compound  space group  system  method  remark  result
C10H10I4N2Pt  C2/m  -  mBEEF  doubtful  hole effective mass (harmonic mean over directions) 1.650 m0
Ta6WMo  I4/mmm  +1% biaxial strain in the (110) plane  DFT (r2SCAN)  -  volume per atom 17.6 Å³/atom
SrSi2  #212  -  DFT (r2SCAN)  without LO-TO splitting  highest-frequency Γ mode without LO–TO splitting 410 cm⁻¹
LiMnZrS4  #74  -  hybrid DFT (HSE06)  -  calculated energy gap 0.00 eV
Al4Se4TeS  Pmm2  -  DFT (PBEsol)  -  volume per atom 27.4 Å³/atom
CoRhF6  #148  -  DFT (r2SCAN)  -  total magnetic moment per atom 0.50 Bohr magnetons per atom
Mn2GeI6  C2/m  -  MVS  -  total magnetic moment per atom 1.11 Bohr magnetons per atom
Ni4Co2AuIn3  #6  +0.75% (001) biaxial strain  DFT (PBEsol)  -  volume per atom 15.1 Å³/atom
Hf3Zr3NiSb2  P-62m  -  hybrid DFT (HSE06)  -  calculated energy gap 0.00 eV
TaW3Se6Te2  P-6m2  -  rev-vdW-DF2  -  calculated density 9.238 g cm⁻³; average nearest-neighbor distance 2.617 Å; lattice parameter a 3.348 Å; unit-cell edge length c 27.06 Å; mean bond length between the W site and its 6 nearest neighbours 2.555 Å
Co2Pd6Ni  #69  +1.5% (001) biaxial strain  MACE-MPA-0 (machine-learned potential)  -  volume per atom 14.2 Å³/atom
CaOF  #12  -  DFT (PBEsol)  -  calculated minimum vertical band gap 4.053 eV